DFT results

* In3Sc2Te6Y in C2/m, No. 12: r2SCAN+rVV10 bulk modulus 35 GPa
* NdOs2 in P63/mmc: r²SCAN bulk modulus 205 GPa